DFT results

amorphous HfO2 between TiN(001) electrodes, Ti atom (bonded to 6 N at 2.09 to 2.13 Å; 4.2 Å into the electrode from the electrode's outer plane) in a stack by PBEsol ΔSCF on r²SCAN geometries (remark: atoms' shifts narrowly missed their lab check; one small model of the interface; the stack has a lower, rebuilt form) => binding energy of the titanium 2p3/2 core level from the Fermi energy, calibrated using one experimental line 455.60 eV, Ti 2p CLS vs. mean BE inside the electrode -0.01 eV, initial-state ΔBE(Ti 2p) vs. mean line in the electrode interior -0.01 eV, Ti 2p BE shift due to final-state effects, relative to the mean BE inside the electrode 0.00 eV
bare, unpassivated (001) surface of the C54 polymorph of TiSi₂, surface Ti atom (bonded to 8 Si, and to O of the adsorbate; level with the adsorbate-free surface's top heavy atom) beside intact adsorbed H2O, coverage 0.64 per nm² by r²SCAN ΔSCF on r²SCAN+rVV10 geometries (remark: its lab check passed, but had no case like this; the thin slab distorts; the surface is metastable, as it has a lower form; its calibration, in a metal, may not carry over) => binding energy Eb of the titanium 2p3/2 level with respect to the Fermi energy after calibration to one experimental line 454.01 eV
gaseous titanium tetrachloride (TiCl4), Ti atom (bonded to 4 Cl), isolated molecule by PBEsol ΔSCF on r²SCAN+rVV10 geometries (remark: its calibration, in a metal, may not carry over; less sure for a transition metal in a compound) => Ti 2p3/2 binding energy (referenced to the vacuum level, calibrated to one measured line) 464.55 eV
hydroxylated anatase TiO2(001), with 4.7 terminal OH per nm², surface Ti atom (bonded to 5 O, and to N of the adsorbate; 1.5 Å below the adsorbate-free surface's top heavy atom) beside the adsorbed product of the step O-H* + O-Ti(NMe2)3* → (O)2Ti(NMe2)2* + HNMe2 (earlier: Ti(NMe2)4 binds at O-H and loses NMe2 as HNMe2), coverage 0.78 per nm² by r²SCAN ΔSCF on r²SCAN+rVV10 geometries (remark: its lab check passed, but had no case like this; the real surface's full reconstruction is left out; its calibration, in a metal, may not carry over; the product may have lower forms; less sure, as electrons probably drifted into a level that the hole pulls down; less sure for a transition metal in a compound) => Ti 2p3/2 binding energy (referenced to the vacuum level of the adsorbate-free surface, calibrated to one measured line) 463.07 eV
TiN(111), with a full layer of O in the places of the next N, and H on one O in three, surface Ti atom (bonded to 2 O and 3 N, and to N of the adsorbate; 1.0 Å below the adsorbate-free surface's top heavy atom; one of 2 alike) beside adsorbed atomic N, coverage 1.08 per nm² by PBEsol ΔSCF on r²SCAN+rVV10 geometries (remark: its lab check passed, but had no case like this; an idealized termination; its calibration, in a metal, may not carry over; a bond of the surface opens) => binding energy Eb of the titanium 2p3/2 level with respect to the Fermi energy after calibration to one experimental line 455.29 eV
TiN(111)/orthorhombic Hf₀.₅Zr₀.₅O₂/TiN(111) stack, Ti atom (bonded to 4 N at 2.07 to 2.13 Å and 1 O at 2.19 Å; bonded to the added N; in the electrode's outer plane that the polarization points away from) at N on O's site (1.4 Å outside the electrode's outer plane that the polarization points away from) in a stack by r²SCAN ΔSCF (remark: atoms' shifts narrowly missed their lab check; one small model of the interface; the stack's own moments are left out) => binding energy of the titanium 2p3/2 core level from the Fermi energy, calibrated using one experimental line 454.94 eV, Ti 2p XPS chemical shift from the mean line of the electrode interior in the defect-free stack -0.17 eV
bare W(110), Ti atom (in C6H18N3Ti; bonded to 3 N, and to 2 W of the surface) of the adsorbed product of the step Ti(NMe2)4 → Ti(NMe2)3* + NMe2*, coverage 0.88 per nm² by PBEsol ΔSCF on r²SCAN+rVV10 geometries (remark: its lab check passed, but had no case like this; its calibration, in a metal, may not carry over; the product may have lower forms; less sure for a transition metal in a compound) => binding energy Eb of the titanium 2p3/2 level with respect to the Fermi energy after calibration to one experimental line 454.25 eV
gaseous tetramethoxotitanium (Ti(OMe)4), Ti atom (bonded to 4 O), isolated molecule by r²SCAN ΔSCF on r²SCAN+rVV10 geometries (remark: its calibration, in a metal, may not carry over; less sure for a transition metal in a compound) => Ti 2p3/2 binding energy (referenced to the vacuum level, calibrated to one measured line) 462.65 eV